Computed values

## 4H-silicon carbide [P6₃mc], beryllium-for-silicon substitution next to a titanium-for-silicon substitution, 4H polytype, charge 0, spin 1, on the hexagonal site of Si and the quasi-cubic site of Si, about Cs symmetry
r2SCAN on HSE06 geometries results
total net spin on beryllium atoms: 0.10 electrons
total net spin on carbon atoms: 1.75 electrons
total net spin on silicon atoms: 0.06 electrons
total net spin on titanium atoms: 0.10 electrons

## alpha-gallium nitride, beryllium-for-gallium substitution next to a vacancy on the nitrogen sublattice, charge +1, spin 1/2, about C3v symmetry
r2SCAN on HSE06 geometries results
remark: this charge is never the stable one
total net spin on beryllium atoms: 0.03 electrons
total net spin on gallium atoms: 0.61 electrons
total net spin on nitrogen atoms: 0.36 electrons